Calculated properties

- V2Rh3 in Immm, (001) surface, 13.7 Å film: r2SCAN meta-GGA surface energy 2.25 J/m²
- F6 Sr1 Ti1 in R3̄m, #166, (112̄0) slab, 10.7 Å film: HISS (remark: doubtful: it includes the strain energy of another functional's geometry) surface energy 0.14 J/m²
- O1 P1 Rh1 Y1 in P4/nmm, #129, (100) slab, 7.8 Å film: DFT (PBEsol) surface energy 1.33 J/m²
- Co1 Ni1 Pd1 in C2/m, #12, (100) slab, 21.3 Å film: r2SCAN meta-GGA surface energy 1.90 J/m²
- Ag1 Mg1 Pd1 Y1 in F4̄3m, #216, (110) slab, 12.0 Å film: r2SCAN meta-GGA surface energy 1.01 J/m²
- ordered In₀.₇₅Al₀.₂₅Sb in C2/m, #12, (100) slab, 21.0 Å film: HSE06 hybrid DFT (remark: doubtful: it includes the strain energy of another functional's geometry) surface energy 0.41 J/m²
- Cu4 Pd7 Ti1 in P3̄m1, #164, (101̄0) slab, 11.1 Å film: BEEF-vdW (remark: doubtful: it includes the strain energy of another functional's geometry) surface energy 1.43 J/m²
- Cu1 Ni1 P2 Sr1 in I4̄m2, #119, (100) slab, 8.0 Å film: rMS-RPBEl (remark: doubtful: it includes the strain energy of another functional's geometry) surface energy 0.90 J/m²
- Ir1 Mn3 Si1 in P2₁3, #198, (110) slab, 8.8 Å film: HSE06 hybrid DFT (remark: doubtful: it includes the strain energy of another functional's geometry) surface energy 1.94 J/m²
- Ge1 Hf1 Ru2 in Fm3̄m, #225, (110) slab, 6.6 Å film: r2SCAN meta-GGA surface energy 2.25 J/m²
- Ga2 V1 Zn1 in I4̄m2, #119, (100) slab, 7.3 Å film: PET-OMat-S (machine-learned potential) surface energy 1.51 J/m²
- Ge1 Pt1 Te1 in Pca2₁, #29, (010) slab, 6.3 Å film: DFT (PBEsol) surface energy 0.61 J/m²
- Cu2 Ga2 Sc1 Y1 in P3̄m1, #164, (112̄0) slab, 8.5 Å film: r2SCAN+D3(BJ)-ATM (remark: doubtful: it includes the strain energy of another functional's geometry) surface energy 1.87 J/m²
- Fr1 O2 Y1 in P6₃/mmc, #194, (112̄0) slab, 3.5 Å film: r2SCAN+D3(BJ) surface energy 0.59 J/m²
- Ge1 N2 Sr1 in P2₁/c, #14, (001) slab, 5.2 Å film: r2SCAN+SOC (remark: doubtful: it includes the strain energy of another functional's geometry) surface energy 1.27 J/m²
- Co2 In1 Ti2 in P4/mbm, #127, (101) slab, 10.7 Å film: DFT (PBEsol) surface energy 2.04 J/m²
- Co3Ag2Al in C2/m, (100) surface, 12.2 Å film: WC (remark: doubtful: it includes the strain energy of another functional's geometry) surface energy 2.07 J/m²
- Pd1 Ti2 Zn1 in I4/mmm, #139, (100) slab, 5.8 Å film: r2SCAN meta-GGA surface energy 1.75 J/m²
- Mn2 O8 Sn3 in C2/m, #12, (100) slab, 10.0 Å film: rigid-ion Morse (force field) surface energy 0.63 J/m²
- Ti6C2N in P42/mnm, (100) surface, 9.9 Å film: DFT (PBEsol) surface energy 2.99 J/m²
- CdZn2S2Se in R3m, (11-20) surface, 3.9 Å film: HSE06 hybrid DFT surface energy 0.23 J/m²
- Ga1 O4 Ta1 in Pnc2, #30, (010) slab, 11.6 Å film: HISS (remark: doubtful: it includes the strain energy of another functional's geometry) surface energy 2.01 J/m²
- Ca8PtIn2 in C2/m, (001) surface, 13.5 Å film: r2SCAN meta-GGA surface energy 0.75 J/m²
- Au3 Pd4 Sn1 in I4/mmm, #139, (100) slab, 8.4 Å film: r2SCAN meta-GGA surface energy 1.24 J/m²